PBEsol run on KF₃ [R3̄m, No. 166] finished: elastic stiffness constant C33 = 81.02 GPa, elastic stiffness constant C44 = 8.40 GPa, Poisson's ratio (Voigt–Reuss–Hill average) = 0.306, longitudinal wave speed cL in a polycrystal = 3.912 km/s, isotropic aggregate VS = 2.069 km/s, Debye characteristic temperature from elastic data = 281.3 K